{"formula": "K2ClF", "sg": "P4/mmm, tetragonal", "xc": "PET-MAD-S 1.6 (machine-learned potential)", "elastic stiffness c44 [GPa]": 8.95, "ν_VRH": 0.260, "isotropic aggregate VP [km s⁻¹]": 4.445, "transverse sound velocity vt of the polycrystalline aggregate [km s⁻¹]": 2.532, "θD from the mean sound velocity [K]": 282.5}
{"formula": "moissanite-6H (SiC)", "xc": "PET-OMAD-S (machine-learned potential)", "elastic stiffness c44 [GPa]": 150.6, "ν_VRH": 0.176, "Vickers hardness predicted by an empirical model [GPa]": 26.55, "isotropic aggregate VP [km s⁻¹]": 11.79, "transverse sound velocity vt of the polycrystalline aggregate [km s⁻¹]": 7.394, "θD from the mean sound velocity [K]": 1112, "expt.": "C44 168 GPa (6H, single crystal, 298 K, mixed polytype specimen, predominantly 6H), Poisson's ratio 0.17 (6H), Knoop hardness 2480 kgf/mm² (6H), longitudinal speed of sound 13260 m/s, or 13.26 km/s (6H, 300 K), Debye temperature 1200 K (6H, 300 K); SiC (phase not stated): transverse speed of sound 7.57 km/s (typical polycrystalline ceramic, density 3.16 g/cm3)"}
{"formula": "TiSiO4", "sg": "R-3m, rhombohedral", "xc": "SevenNet-0+D3(BJ) (machine-learned potential)", "elastic stiffness c44 [GPa]": 20.33, "ν_VRH": 0.385, "isotropic aggregate VP [km s⁻¹]": 8.962, "transverse sound velocity vt of the polycrystalline aggregate [km s⁻¹]": 3.873, "θD from the mean sound velocity [K]": 476.4}
{"formula": "Ag2Bi", "sg": "R-3m, rhombohedral", "xc": "PET-OMAD-S (machine-learned potential)", "elastic stiffness c44 [GPa]": 23.06, "ν_VRH": 0.383, "isotropic aggregate VP [km s⁻¹]": 3.054, "transverse sound velocity vt of the polycrystalline aggregate [km s⁻¹]": 1.331, "θD from the mean sound velocity [K]": 161.1}
{"formula": "NbCoNiAl", "sg": "P4mm, tetragonal", "xc": "PET-OMat-S (machine-learned potential)", "elastic stiffness c44 [GPa]": 113.5, "ν_VRH": 0.299, "isotropic aggregate VP [km s⁻¹]": 6.194, "transverse sound velocity vt of the polycrystalline aggregate [km s⁻¹]": 3.319, "θD from the mean sound velocity [K]": 468.8}
{"formula": "Ti4VC2N3", "sg": "R3m, rhombohedral", "xc": "PET-MAD-S 1.6 (machine-learned potential)", "elastic stiffness c44 [GPa]": 184.0, "ν_VRH": 0.242, "isotropic aggregate VP [km s⁻¹]": 9.355, "transverse sound velocity vt of the polycrystalline aggregate [km s⁻¹]": 5.461, "θD from the mean sound velocity [K]": 848.5}
{"formula": "Fe3Al3S4O4", "sg": "R3m, rhombohedral", "xc": "PET-OMat-S (machine-learned potential)", "elastic stiffness c44 [GPa]": 48.17}
{"formula": "Ti2AgCu", "sg": "P4mm, tetragonal", "xc": "PET-OMat-S (machine-learned potential)", "elastic stiffness c44 [GPa]": 83.33, "ν_VRH": 0.315, "isotropic aggregate VP [km s⁻¹]": 5.092, "transverse sound velocity vt of the polycrystalline aggregate [km s⁻¹]": 2.646, "θD from the mean sound velocity [K]": 351.7}
{"formula": "GeSSe", "sg": "P3m1, trigonal", "xc": "optB88-vdW", "elastic stiffness c44 [GPa]": 9.07}
{"formula": "Na6SbBi", "sg": "P-6m2", "case": "on the lattice of Na6AsBi", "xc": "SevenNet-0 (machine-learned potential)", "elastic stiffness c44 [GPa]": 6.67, "ν_VRH": 0.337, "isotropic aggregate VP [km s⁻¹]": 3.094, "transverse sound velocity vt of the polycrystalline aggregate [km s⁻¹]": 1.534, "θD from the mean sound velocity [K]": 167.1}
{"formula": "MgCo4O5", "sg": "R3m", "xc": "rigid-ion Morse (force field)", "elastic stiffness c44 [GPa]": 28.38}
{"formula": "HfGe", "sg": "Fm-3m", "xc": "optB86b-vdW", "elastic stiffness c44 [GPa]": 24.69, "ν_VRH": 0.315, "isotropic aggregate VP [km s⁻¹]": 4.242, "transverse sound velocity vt of the polycrystalline aggregate [km s⁻¹]": 2.206, "θD from the mean sound velocity [K]": 271.3}
{"formula": "Al3P2As", "sg": "P-3m1, trigonal", "xc": "GFN1-xTB (tight binding)", "elastic stiffness c44 [GPa]": 53.34, "ν_VRH": 0.303, "isotropic aggregate VP [km s⁻¹]": 6.291, "transverse sound velocity vt of the polycrystalline aggregate [km s⁻¹]": 3.343, "θD from the mean sound velocity [K]": 432.6}
{"formula": "cubic Li3Bi", "sg": "Fm-3m, cubic", "xc": "GGA-PBEsol", "elastic stiffness c44 [GPa]": 43.40, "ν_VRH": 0.191}
{"formula": "wurtzite InSb", "sg": "P63mc", "xc": "r2SCAN+rVV10", "elastic stiffness c44 [GPa]": 17.29, "ν_VRH": 0.292, "Vickers hardness predicted by an empirical model [GPa]": 3.296, "isotropic aggregate VP [km s⁻¹]": 3.627, "transverse sound velocity vt of the polycrystalline aggregate [km s⁻¹]": 1.966, "θD from the mean sound velocity [K]": 200.1, "expt.": "InSb (F-43m): longitudinal speed of sound 3.4 km/s, transverse speed of sound 1.91 km/s (293 K), Debye temperature 200 K (calorimetric, limit at 0 K); InSb (sphalerite, F-43m): Poisson's ratio 0.27, Vickers hardness 220 kgf/mm² (square pyramid, H50)"}
{"formula": "Sn2Si4C3Ge3", "sg": "P3m1", "xc": "PET-OMAD-S (machine-learned potential)", "elastic stiffness c44 [GPa]": 45.31, "ν_VRH": 0.271, "Vickers hardness predicted by an empirical model [GPa]": 8.287, "isotropic aggregate VP [km s⁻¹]": 6.019, "transverse sound velocity vt of the polycrystalline aggregate [km s⁻¹]": 3.373, "θD from the mean sound velocity [K]": 432.0}
{"formula": "InGa2AlO6", "sg": "R3", "xc": "MACE-MPA-0 (machine-learned potential)", "elastic stiffness c44 [GPa]": 72.32, "ν_VRH": 0.307, "isotropic aggregate VP [km s⁻¹]": 7.013, "transverse sound velocity vt of the polycrystalline aggregate [km s⁻¹]": 3.704, "θD from the mean sound velocity [K]": 564.8}
{"formula": "WMoAl10", "sg": "P312, trigonal", "xc": "EAM (force field)", "elastic stiffness c44 [GPa]": 14.70, "ν_VRH": 0.363, "isotropic aggregate VP [km s⁻¹]": 4.651, "transverse sound velocity vt of the polycrystalline aggregate [km s⁻¹]": 2.156, "θD from the mean sound velocity [K]": 281.3}
{"formula": "GaAlSe3", "sg": "R-3, rhombohedral", "xc": "GGA-PBEsol", "elastic stiffness c44 [GPa]": 19.27, "density of states within about 0.2 eV of the Fermi energy [states/eV per atom]": 0.010}
{"formula": "Bi2RuFeO6", "sg": "R3, rhombohedral", "xc": "PET-OMat-S (machine-learned potential)", "elastic stiffness c44 [GPa]": 36.66, "ν_VRH": 0.356, "isotropic aggregate VP [km s⁻¹]": 4.191, "transverse sound velocity vt of the polycrystalline aggregate [km s⁻¹]": 1.981, "θD from the mean sound velocity [K]": 280.6}
{"formula": "InGaSeTe", "sg": "P-6m2, hexagonal", "xc": "PBE+D3(BJ)", "remark": "doubtful", "elastic stiffness c44 [GPa]": 9.60, "ν_VRH": 0.274}
{"formula": "Cd4Hg2S3Se3", "sg": "P3m1, trigonal", "xc": "Stillinger-Weber (force field)", "elastic stiffness c44 [GPa]": 27.33, "ν_VRH": 0.276, "isotropic aggregate VP [km s⁻¹]": 3.972, "transverse sound velocity vt of the polycrystalline aggregate [km s⁻¹]": 2.209, "θD from the mean sound velocity [K]": 246.2}
{"formula": "CsAu3Se2", "sg": "P-3m1, trigonal", "case": "cell parameters taken from RbAu3Se2", "xc": "MACE-MPA-0 (machine-learned potential)", "elastic stiffness c44 [GPa]": 9.99, "ν_VRH": 0.301, "isotropic aggregate VP [km s⁻¹]": 1.558, "transverse sound velocity vt of the polycrystalline aggregate [km s⁻¹]": 0.832, "θD from the mean sound velocity [K]": 87.43}
{"formula": "Ti3Zn", "sg": "Pm-3m", "xc": "r²SCAN", "elastic stiffness c44 [GPa]": 62.35, "ν_VRH": 0.292, "isotropic aggregate VP [km s⁻¹]": 5.933, "transverse sound velocity vt of the polycrystalline aggregate [km s⁻¹]": 3.217, "θD from the mean sound velocity [K]": 424.1}